First-principles data

double perovskite strontium yttrium tantalate, at a temperature of 300 K by DFT (r2SCAN) → frequency below which heat is carried in 100 nm grains (50%) 70 cm-1, frequency below which heat is carried in 100 nm grains (90%) 250 cm-1
TiBaGe$_{2}$O$_{7}$ (No. 5), electron carriers by r2SCAN + SOC (remark: The electrons are so heavy that they may hop rather than move in bands, which the calculation assumes) → Seebeck coefficient at 300 K (doping 1e+18 per cm³) -776 μV/K, Seebeck coefficient at 300 K (doping 1e+19 per cm³) -578 μV/K, Seebeck coefficient at 300 K (doping 1e+20 per cm³) -379 μV/K, Seebeck coefficient at 300 K (doping 1e+21 per cm³) -180 μV/K
Cu$_{3}$Se$_{2}$O$_{6}$F$_{2}$ (No. 12) by r2SCAN+rVV10 → highest phonon frequency 871 cm-1, highest longitudinal phonon frequency at gamma 858 cm-1, mean phonon frequency 326 cm-1, Debye temperature of the mean phonon frequency 626 K, widest phonon gap 61 cm-1, zero point energy 60.7 meV/atom
β-barium metaphosphate by DFT (r2SCAN) → mean on site force constant (Ba) 80 N/m, mean on site force constant (P) 1028 N/m, mean on site force constant (O) 377 N/m
BaPtB$_{2}$O$_{6}$ (No. 148) by DFT (r2SCAN) → rms displacement at 298 K (Ba, c) 0.079 Å, rms displacement at 298 K (Ba, perpendicular to c) 0.094 Å, rms displacement at 298 K (Pt, c) 0.072 Å, rms displacement at 298 K (Pt, perpendicular to c) 0.053 Å, rms displacement at 298 K (B, c) 0.084 Å, rms displacement at 298 K (B, perpendicular to c) 0.070 Å
ZnPtTeO6 (P42nm), at 600 K by DFT (r2SCAN) → median free path (heat carriers) 26 nm, median speed (heat carriers) 3.2 km/s, median lifetime (heat carriers) 7.3 ps
AlFeO$_{3}$ (No. 33) by r2SCAN+U and HSE06 → elastic constant (C11) 338 GPa, elastic constant (C12) 145 GPa, elastic constant (C13) 132 GPa, elastic constant (C22) 320 GPa, elastic constant (C23) 144 GPa, elastic constant (C33) 309 GPa
RuCoBaO$_{6}$ (No. 149) by r2SCAN+U and HSE06 → static dielectric constant 14
Y$_{2}$VO$_{8}$As (No. 119) by DFT (r2SCAN) → largest longitudinal e 0.07 C/m², largest longitudinal d 0.8 pC/N, largest shear d 2.6 pC/N, size of hydrostatic d 0.0 pC/N, largest longitudinal g 8.8 mV m/N, largest thickness coupling k2 0.0 %
RbLaSiC$_{4}$N$_{8}$ (No. 82) by DFT (r2SCAN) → strongest Raman line 2192 cm-1, strongest Raman line percent of area 18, strongest Raman line efficiency 160 ×10⁻⁹ per cm per sr, total Raman efficiency 900 ×10⁻⁹ per cm per sr, mean electronic permittivity 3.07
perovskite caesium calcium hydride (No. 221) by DFT (r2SCAN) → mean longitudinal polar phonon 103 meV
LaGa$_{3}$B$_{4}$O$_{12}$ (No. 155), at a temperature of 300 K by DFT (r2SCAN) → cubic forces at classical thermal displacements percent of harmonic 13, four phonon percent of heat carrying phonons scattering 14, tunnelling percent of conductivity 9
Ag2Mg3F8 (C2/m) by DFT (r2SCAN) → isochoric specific heat at 298 K 0.623 J/(g K)
VAlLa$_{3}$Se$_{7}$ (No. 173) by r2SCAN+rVV10 → isochoric specific heat at 298 K 0.271 J/(g K)
AsSe$_{2}$ (No. 12) by r2SCAN+rVV10 → nearest neighbours (Se–Se) 2.37 Å, nearest neighbours (As–Se) 2.38 Å
CoTbSi$_{3}$ (No. 107), positive charge carriers (holes) by r2SCAN + SOC (remark: The undoped crystal's own electrons and holes change the coefficient by 10 μV/K or more up to 10²¹ per cm³ at 300 K, up to 10²¹ at 600 K and up to 10²¹ at 900 K, and the second set's often at heavier doping and lower temperature too. Those values, of which some even have their sign reversed, hang on the overlap, and on giving electrons and holes the same relaxation time) → Seebeck coefficient at 300 K (doping 1e+18 per cm³) 1 μV/K, Seebeck coefficient at 300 K (doping 1e+19 per cm³) 1 μV/K, Seebeck coefficient at 300 K (doping 1e+20 per cm³) 1 μV/K, Seebeck coefficient at 300 K (doping 1e+21 per cm³) 2 μV/K